Computed values

| Crystal | Space group | Case | Functional | Remark | Result |
|---|---|---|---|---|---|
| In-Ga-Zn oxide (amorphous, 5:1:3 metal atomic ratio) | - | O atom (bonded to 1 In and 3 Zn; 2.88 Å from the defect) at an O vacancy (charge 0; the missing O was bonded to 2 In and 2 Zn; nearest metals In at 1.4 Å, Zn at 1.8 Å, Zn at 2.6 Å, In at 2.6 Å and Zn at 3.1 Å) | r²SCAN | such values missed their lab check; a learned potential made the glass | C_Q(¹⁷O) -1.58 MHz; electric field gradient asymmetry parameter 0.66 |
| otherwise H-terminated GaN(0001) | - | reaction NH3(g) + C2H5* → NH2* + C2H6(g) (exchange with a surface group; the molecule's H atom bonds to the surface group's C atom, and the rest of the molecule stays on the surface) at a surface Ga atom, fractional H surface coverage 0.75, Ga-H at a neighbouring site, slab supercell with 1.05 nm² surface area per side | r²SCAN+rVV10 | not checked against measurements | ΔE‡ (from the adsorbed state) 1.84 eV; TS energy vs. separated reactants -0.08 eV; activation energy of the reverse reaction starting from the adsorbed products 1.05 eV |
| amorphous InGaZnO4 of low density (5.24 g/cm³) | - | O atom (bonded to 2 Ga and 1 Zn; 3.94 Å from the defect) at an O vacancy holding two H (charge +2; as one H on metal and a hydroxyl; the missing O was bonded to 2 In and 2 Zn; nearest metals Zn at 1.9 Å, Zn at 2.0 Å, In at 2.3 Å, In at 2.7 Å and Ga at 3.5 Å) | HSE06 on r²SCAN geometries | such values missed their lab check; a learned potential made the glass | C_Q(¹⁷O) 5.95 MHz |
| Ge-H bond oxidation by aqueous HO2⁻ (SiGe cluster model GeH(SiH3)(OH)-H) | - | 3 additional explicit water molecules, 1 M etchant, stepwise oxidation | LC-ωPBE-D3(BJ)/SMD//B3LYP-D4 | this method missed its lab check; the change with temperature is unreliable; ωB97M-V's barriers for Ge and SiGe are far above those from measured etch rates | log10 of the Eyring rate constant per bond (s⁻¹) at 80 °C and 1 M etchant -9.0 |
| Si2N2O | Cmc21 | interstitial H, in its lowest form at each charge | DD-r²SCAN | not checked against measurements | lowest eigenvalue of the elastic dipole tensor in charge state -1, with the Fermi level at the VBM (positive for lattice expansion) 0.1 eV; middle principal elastic dipole moment at charge -1, Fermi level at VBM (sign convention: positive expands the crystal) 4.3 eV; maximum eigenvalue of the elastic dipole tensor P_ij for q = -1 and E_F = E_VBM (positive = expansive) 11.9 eV |
| aluminum nitride AlN | - | carbon atom occupying a nitrogen lattice site (C_N), charge +1, spin 1, about C1 symmetry, nucleus: N with 4 Al at 1.87 to 1.91 Å, 3.09 Å from the atom with the most spin, mean of 3 alike | DD-PBE0 on HSE06 geometries | - | ¹⁴N isotropic hyperfine coupling constant 2.05 MHz; dipolar hyperfine coupling T of ¹⁴N (A∥ = A_iso + 2T) 1.90 MHz; ¹⁴N NQCC 0.46 MHz; Voronoi spin population of the atom 0.065 electrons |
| lanthanum and tungsten co-doped Hf0.5Zr0.5O2, monoclinic P21/c polymorph, 12.5% and 6.25% of cation sites respectively | - | fully relaxed, single Hf13Zr13La4W2O64 SQS | r²SCAN+rVV10 | the monoclinic phase is strongly distorted | lattice angle β 96.2 degrees; cell volume per cation 36.40 Å³ |
| elementary step SiH2OC(CH3)(CHC(CH3)(O))* → SiHOC(CH3)(CHC(CH3)(O))* + H* over the Rh(111) slab | - | - | harmonic transition-state theory on RPBE//rev-vdW-DF2 | no saddle, as the path falls straight to the products; a reactant or product has no intact minimum; further bonds break past the saddle | log₁₀(k_−1/s⁻¹), reverse step, per site with θ = 1 for each reacting adsorbate, T = 300 °C 9.4 |